First-principles data

rhombohedral GaAl4N5 (R3m) / r²SCAN+rVV10 / bulk modulus: 210 GPa